| Crystal | System | Functional | ⁶⁹Ga nuclear quadrupole coupling eQV_zz/h [MHz] | Spin-up minus spin-down electron count in the atom's Voronoi cell [electrons] |
|---|---|---|---|---|
| GaN | zinc–cadmium defect pair (Zn_Ga–Cd_Ga), charge -1, spin 1/2, about C1 symmetry, nucleus: Ga with 4 N at 1.91 to 1.95 Å, 1.91 Å from the atom with the most spin | DD-PBE0 on HSE06 geometries | -7.48 | -0.004 |